Simulation summary

| Formula | Symmetry | Theory | p-type limit of EF − EV(G0W0) [eV] |
|---|---|---|---|
| Hf3GeO8 | #121 | r²SCAN for the defects, against the other code's G0W0 band edges | 1.96 |